With r²SCAN molecular dynamics, we obtain for the nitrogen recoil atom in GaN (gallium mononitride) in No. 186 (wurtzite structure, bonded to 4 Ga, 192-atom cell at 0 K, kicked about 3° off the line of one of its bonds, away from that neighbour, 68° from pointing at a bonded neighbour, 107° from the c axis, on a line that passes 1.4 Å from the N atom 4.3 Å ahead) a highest kinetic energy reached by any atom except the primary knock-on atom after a recoil of 11.9 eV of 0.9 eV, a highest kinetic energy reached by any atom except the primary knock-on atom after a recoil of 14.3 eV of 1.5 eV, a highest kinetic energy reached by any atom except the primary knock-on atom after a recoil of 15.7 eV of 3.6 eV and a highest kinetic energy reached by any atom except the primary knock-on atom after a recoil of 17.2 eV of 1.2 eV.